crystal	symmetry	system	theory	remark	result
fluorine-terminated m-ZrO2(-111) with a F surface density of 18.0 nm⁻²	-	ligand transfer F* + BBr3 → Br* + BFBr2, which hands Br to a top Zr atom (originally bonded to 5 F and 3 O), surface unit cell of 1.33 nm²	r2SCAN+rVV10	this method missed its lab check on barriers; a higher saddle may lie on the way; the starting site has a lower form; the surface is metastable, as it has a lower form	intrinsic activation energy (relative to the adsorbed reactant) 0.42 eV; energy of the TS referenced to the separated reactants -0.06 eV; reverse activation barrier relative to an intermediate 0.24 eV
amorphous indium-zinc oxide (2:1 In:Zn)	-	O atom (bonded to 3 In and 1 Zn; to 2 In and 1 Zn without the defect; 3.07 Å from the defect) at an O vacancy (charge 0; the missing O was bonded to 3 In; nearest metals In at 1.9 Å, In at 2.0 Å, In at 2.5 Å, Zn at 3.0 Å and Zn at 3.1 Å)	r2SCAN	such values missed their lab check; a learned potential made the glass	¹⁷O C_Q 3.16 MHz; electric-field-gradient (EFG) asymmetry η 0.61
OH/H-terminated Si0.5Ge0.5(100) (OH on Si and H on Ge of each dimer, alternating sides along the row)	-	O atom (in O3Ru; bonded to Ru) of reacted RuO4 (split into O2Ru (on Ge and Si), O (on Si) and O (on Ge and Si)), 0.82 nm⁻² coverage	r2SCAN on r2SCAN+rVV10 geometries	one random arrangement of the alloy; other products may be lower; less sure, as electrons probably drifted into a level that the hole pulls down	atoms-in-molecules (AIM) charge on O with the core vacancy present and its charge counted -0.47 e; ΔN_Bader of the adsorbate (core-hole state minus ground state, overestimates charge transfer) 0.72
beta-Ga2O3	-	Fe_{Ga} center, Ga octahedral site, q=+2, 3 unpaired spins	PBEsol (partly with r2SCAN force constants) + T-matrix	not checked against measurements; the defect's scattering is probably a little low; a charged defect's resonance can depend on the cell's size; leaves out scattering by the defect's spin or reorientation; the change in the bonds probably reaches beyond the atoms calculated; sensitive to a small gap between the defect's levels	minimum resonant phonon-scattering frequency, sharp or broad, from the phase shifts δ(ω) 5.5 THz
bare (0001)-oriented rhenium surface	-	Si atom (in C3H9Si; bonded to 3 C, and to 3 Re of the surface) of the adsorbed product of the step SiMe3(NMe2) → SiMe3* + NMe2*, 0.95 nm⁻² coverage	r2SCAN on r2SCAN+rVV10 geometries	the product may have lower forms	ground-state Bader charge of Si 1.92 e; atoms-in-molecules (AIM) charge on Si with the core vacancy present and its charge counted 0.99 e; ΔN_Bader of the adsorbate (core-hole state minus ground state, overestimates charge transfer) 0.97
4H-SiC	-	P_{Si}–P_{C}, 4H polytype, charge +1, spin 1/2, on the hexagonal site of C and the quasi-cubic site of Si, about Cs symmetry, nucleus: P with 3 C at 1.79 to 1.80 Å and 1 P at 2.20 Å, part of the defect and with the most spin	r2SCAN on HSE06 geometries	this charge is never the stable one; the isotropic part lacks core polarization	³¹P isotropic hyperfine interaction a_iso 153 MHz; dipolar ³¹P hyperfine coupling T (A∥ = A_iso + 2T) 90.2 MHz
cubic Mo3Si	Pm-3n	S bound to the Mo vacancy, S with 6 Mo and 3 Si neighbors	r2SCAN	rough, from a coarse k-mesh	relaxation volume ΔV_rel 0.6 Å^3
hafnon (HfSiO4)	-	N_{O}–F_{O}, charge +1, spin 1/2, about Cs symmetry, nucleus: O with 1 Si at 1.63 Å and 2 Hf at 2.10 to 2.32 Å, 2.96 Å from the atom with the most spin, mean of 2 alike	PBEsol on HSE06 geometries	-	¹⁷O isotropic hyperfine coupling constant -3.33 MHz; electron–nuclear dipolar coupling constant T for ¹⁷O (A∥ = A_iso + 2T) -2.86 MHz; nuclear quadrupole coupling constant of ¹⁷O -2.66 MHz; net unpaired spin inside the atomic Voronoi polyhedron 0.018 electrons
sapphire (Al2O3)	-	Be_{Al} center, charge +2, spin 3/2, about C3 symmetry, nucleus: Al with 6 O at 1.85 to 1.97 Å, 3.41 Å from the atom with the most spin, mean of 3 alike	r2SCAN on HSE06 geometries	-	²⁷Al quadrupolar coupling constant 1.84 MHz; net unpaired spin inside the atomic Voronoi polyhedron -0.001 electrons
MoSi2	I4/mmm	F trapped at a vacancy of Si, F next to 1 Mo and 4 Si, including the vacancy's formation, F taken from F2 gas, removed Si referred to the pure element	r2SCAN+rVV10 on rescaled r2SCAN geometries	not checked against measurements; vacancy energies converge slowly with the cell's size in this crystal	solution energy without ZPE correction 0.54 eV; solution energy including r2SCAN zero-point energy 0.55 eV
amorphous Ta2O5	-	reaction Ta-O + HBr → Ta-Br + H-O of one molecule with one Ta-O bond, at one 1.9 Å bond picked as typical, with the attacked Ta bonded to 6 O, and the leaving O to 3 Ta at angles of 125° and 140° to the bond	r2SCAN+rVV10	this method missed its lab check on reaction energies; a learned potential made the glass; other bonds change too; the search is unsure in glasses with a metal; the molecule splits at another bond first; the attacked bond doesn't fully break	product-state energy with the free molecule plus empty glass as the zero of energy (negative = more stable) 2.23 eV
aqueous-phase scission of the indium–oxygen bond in In(OH)2(H2O)-OIn(OH)2(H2O) (a molecular model for In2O3) by the HF2⁻ ion	-	3 added explicit waters, c(etchant) = 1 mol/L, via initial addition of the new group to the metal	r2SCAN-D4/SMD//B3LYP-D4	this method missed its lab check; includes the metal's uptake of water; the metal may hold too few waters; forms with a further bridge, which can be much lower, were left out	Gibbs free energy of the reactant complex relative to the separated reactants at 25 °C -77.6 kJ/mol; free energy of TS1 (forming In-F, breaking In-O) relative to isolated reactants at 25 °C -48.1 kJ/mol; free energy of intermediate 1 (bond not yet cleaved, new ligand other than water bound to the metal) at 25 °C with respect to the separated reactants -95.1 kJ/mol
amorphous gallium-zinc oxide (2:1 Ga:Zn)	-	O atom (bonded to 2 Ga and 1 Zn; 2.78 Å from the defect) at interstitial H (charge -1; as a hydroxyl; nearest metals Ga at 2.3 Å, Zn at 2.4 Å, Ga at 2.5 Å, Ga at 2.5 Å and Zn at 2.7 Å)	LAK on r2SCAN geometries	such values missed their lab check; a learned potential made the glass; metals trap two of the electrons; includes a lasting rearrangement of the glass	¹⁷O C_Q 4.59 MHz
(V_N + O) near the interface of polar-oriented GaN with overlying Si3N4	-	Si3N4/GaN interface #2 (N-polar, (000-1)), 1.4 Å on the amorphous Si3N4 side	r2SCAN	one site in one model; not checked against measurements	O binding energy at fixed charge state q = +1 (free-atom reference, positive = bound) 7.82 eV; O binding energy at fixed charge state q = 0 (free-atom reference, positive = bound) 7.44 eV; O binding energy at fixed charge state q = -1 (free-atom reference, positive = bound) 8.20 eV; oxygen binding energy referenced to the free atom (Fermi energy at the GaN valence-band maximum, positive if favourable) 7.82 eV; Eb vs. free O atom (EF = Ev + Eg/2 in GaN, > 0 if bound) 7.82 eV; binding energy with respect to free atomic oxygen for a Fermi level at the GaN conduction-band edge (positive means favourable) 8.20 eV
cubic SrTiO3 (Pm-3m) with W on 3.7% of the Ti sites (6.2×10²⁰ cm⁻³)	-	periodic array of neutral dopants, at the undoped r2SCAN lattice, no spin-orbit coupling	TASK on r2SCAN geometries	not checked against measurements	doping-induced valence band edge shift (aligned at the host cores) -0.076 eV; band-unfolding weight of the VBM state 99 %; tungsten character of the valence band edge 0.0 %; CBM shift upon doping, with host-core alignment -0.040 eV; Bloch spectral weight of the CB edge 67 %; proportion of the CBM wavefunction residing on W 15 %
hydroxylated monoclinic HfO2(001), with 7.6 bridging OH per nm², then modified (OH replaced by Cl: 1.9 per nm²)	-	recoil ejection of HfCl from the surface, outward momentum normal to the surface imparted to the entire HfCl moiety, attached via 5 Hf–O bonds with its Hf lying 2.25 Å beneath the topmost atom, 1.06 nm² simulation cell, 0 K	r2SCAN molecular dynamics	not checked against measurements	estimated residual outward kinetic energy of HfClO(OH) after escape, for a recoil energy of 22.53 eV 5.89 eV; estimated residual outward kinetic energy of HfClO(OH) after escape, for a recoil energy of 29.08 eV 13.64 eV
a single Cu adatom on Al(111) with Ru in a quarter of its top layer	-	-	transition-state theory on r2SCAN+rVV10	not checked against measurements; the adatom is metastable, as it's lower once it enters or rearranges the surface; the adatom is partly embedded, or the surface buckles under it; the added element's arrangement is assumed	single-path hopping rate in the most favorable direction at 25 °C 0.0022 s⁻¹; single-path hopping rate in the most favorable direction at 100 °C 2.7 s⁻¹; single-path hopping rate in the most favorable direction at 250 °C 8700 s⁻¹; single-path hopping rate in the most favorable direction at 400 °C 770000 s⁻¹
a shorted capacitor of wurtzite Al0.67Sc0.33N (0001) between Ti-ended TiN(111) electrodes	-	8 cation planes thick, ordered alloy with zigzag chains of the rarer cation, rock-salt TiN strained to fit the film, abrupt single-domain model, with W in place of the metal of the electrode's first plane at its top interface, polarized toward the top interface	r2SCAN+rVV10	not checked against measurements; the electrode is strained by up to 5.6%; an electrode reconstructed	electric field in the film perpendicular to the interfaces (positive in the polarisation direction) 4.4 MV/cm
bare (100)-oriented copper surface	-	N atom (bonded to N, and to 2 Cu of the surface) of intact adsorbed N2O, 0.99 nm⁻² coverage	RPBE ΔSCF on r2SCAN+rVV10 geometries	at best metastable, as a reacted form is lower	N 1s core-level binding energy relative to EF (calibrated against one experimental peak) 397.32 eV
diamond (C)	-	V_{C}–Be_{C}, lowest formation energy configuration for each q	HSEsol	-	algebraically smallest eigenvalue of Pij, the elastic dipole tensor, in the 0 charge state (positive if the crystal expands) -17.3 eV; intermediate eigenvalue of the elastic dipole tensor in charge state 0 (positive for lattice expansion) 8.8 eV; largest principal value of the elastic dipole tensor in charge state 0 (positive for lattice expansion) 8.8 eV
penetration of atomic nitrogen into the silicon-terminated (10-12) surface of TaSi2	-	most weakly bound N adatom at a coverage of 4.9 atoms/nm² (5 per cell), the rest remaining adsorbed, from its most stable surface site to its most stable subsurface site within 2.15 Å of the surface	RPBE on rescaled rev-vdW-DF2 geometries	not checked against measurements	overall energy barrier without zero-point correction 0.99 eV
a-InGaZnO4 with OH coverage of 6.9 nm⁻²	-	F atom (in F4Mo; bonded to Mo; accepting an H bond from O; one of 2 alike) of the adsorbed product of the step O-H* + O-MoF5* → (O)2MoF4* + HF (earlier: MoF6 binds at O-H and loses F as HF), 0.86 nm⁻² coverage	r2SCAN ΔSCF on r2SCAN+rVV10 geometries	not checked against measurements; one small patch, and a learned potential made the glass; the surface is metastable, as it has a lower form; the product may have lower forms	initial-state term of ΔEB(F 1s) relative to F attached to Mo in MoF6 gas -2.67 eV
Ba4Ti3O10 (Ruddlesden-Popper)	-	(001) film, +2% biaxial strain, Fmm2, axes of the ideal Ruddlesden-Popper cell with a ≤ b	r2SCAN+rVV10	not checked against measurements	average polar displacement of Ti along a 0.152 Å; mean polar displacement Δ_Ti along b 0.152 Å; average c-axis polar displacement of titanium atoms 0.000 Å; ionic contribution to the polarization based on formal charges 23.6 μC/cm²
reconstructed, unterminated β-Si3N4(0001) slab	-	one impact of a neutral 50 eV Ar atom, incident at 75° from the normal, on a line that passes 0.98 Å from N at the top and 1.38 Å from Si 0.6 Å below the top, slab at 0 K, depths below the host's highest atom, negative above it	r2SCAN molecular dynamics	one trajectory, not a mean	nearest-neighbor distance of the projectile at t = 25.9 fs 2.69 Å; nearest-neighbor distance of the projectile at t = 30.1 fs 2.59 Å; nearest-neighbor distance of the projectile at t = 53.9 fs 1.63 Å; nearest-neighbor distance of the projectile at t = 75 fs 2.36 Å; nearest-neighbor distance of the projectile at t = 99.2 fs 3.12 Å; nearest-neighbor distance of the projectile at t = 128.1 fs 3.92 Å